Ti₂Rh₄SiGe in Cmmm, (001) in-plane biaxial strain of -0.75% by DFT-LDA => density of states within about 0.2 eV of the Fermi level 0.509 states/eV per atom
MoSbBi in I4/mmm by HISS => density of states within about 0.2 eV of the Fermi level 0.377 states/eV per atom
Sc₂TiRh₃ in Cmmm by HSE03 => density of states within about 0.2 eV of the Fermi level 0.565 states/eV per atom
LaAl₃ (lanthanum trialuminide) in Pm3̄m by HISS (remark: doubtful) => density of states within about 0.2 eV of the Fermi level 0.339 states/eV per atom, mean Fermi velocity 7.959 10⁵ m/s